PBEsol on rescaled r2SCAN geometries run on cubic Al (Fm-3m, No. 225), substitutional-interstitial Ru-N pair (Ru on the Al site), 108-site supercell, pair distance 2.13 Å, no shared host neighbors, N coordinated to 3 Al (remark: not checked against measurements; takes r2SCAN's k-mesh correction, which is too large for this functional) finished: Eb (positive if bound) = -0.737 eV
r²SCAN run on Cu (Fm-3m), Ru-S pair (Ru on Cu's site and S on Cu's site), 108-site supercell, 2.30 Å apart, on lattice sites 2.53 Å apart, sharing 4 host neighbours (remark: this method missed its lab check on indium's pairs in Cu and Ag) finished: Eb (positive if bound) = 0.193 eV